{"compound": "AuKBr₂", "space_group": "P6₃/mmc", "method": "DFT (PBEsol)", "average ε_∞": 2.571, "static refractive index n(0) averaged over directions": 1.603, "birefringence (n_e − n_o)": 0.314}
{"compound": "SrAsH", "space_group": "P21/m", "method": "hybrid DFT (HSE06)", "a [Å]": 4.375, "b [Å]": 4.787, "unit-cell edge length c [Å]": 6.474, "theoretical density [g/cm³]": 4.042, "average nearest-neighbor distance [Å]": 1.942, "angle β between the conventional lattice vectors a and c [°]": 97.58}
{"compound": "CuPt₂W", "space_group": "P4/mmm", "system": "biaxially strained by -1.5% in the (100) plane", "method": "DFT (PBEsol)", "frequency of the lowest Γ-point optical mode (negative values denote imaginary frequencies) [cm^-1]": 105.5}
{"compound": "In₃NiPd", "space_group": "P3m1", "method": "DFT (LDA)", "DOS within ~0.2 eV of E_F [states/eV per atom]": 0.302}
{"compound": "ZrAg₂KCsS₄", "space_group": "P2", "system": "biaxially strained by -1.2% in the (010) plane", "method": "DFT (r2SCAN)", "a [Å]": 6.056, "b [Å]": 6.135, "unit-cell edge length c [Å]": 7.239, "theoretical density [g/cm³]": 4.022, "average nearest-neighbor distance [Å]": 2.685, "shortest S–neighbor distance in the first coordination shell [Å]": 2.418}
{"compound": "AlTlZnSeTe₃", "space_group": "P1", "method": "AM05", "V/N [Å3/atom]": 30.8}
{"compound": "ZnAuTiMg", "space_group": "F-43m", "method": "PET-OMat-S (machine-learned potential)", "remark": "without LO-TO splitting", "highest phonon wavenumber at q = 0 (without LO–TO splitting) [cm^-1]": 258}
{"compound": "Au₂IrCr", "space_group": "P4/mmm", "method": "WC", "DOS within ~0.4 eV of E_F [states/eV per atom]": 0.935, "spin polarization near E_F [%]": 71.72, "maximum local spin moment [μ_B]": 3.096}
{"compound": "Sr3La4O9", "space_group": "R32", "method": "r2SCAN+D4", "remark": "doubtful: it includes the strain energy of another functional's geometry", "E_f [eV per atom]": -3.35}
{"compound": "CsPN2", "space_group": "Fd-3m", "method": "DFT (r2SCAN)", "remark": "without LO-TO splitting", "highest phonon wavenumber at q = 0 (without LO–TO splitting) [cm^-1]": 1170}
{"compound": "FeInB₂O₆", "space_group": "R-3", "method": "DFT (PBEsol)", "remark": "not the ground state", "calculated bandgap [eV]": 0.73}
{"compound": "stranskiite (Zn₂CuAs₂O₈)", "method": "r2SCAN+rVV10", "maximum local spin moment [μ_B]": 0.696}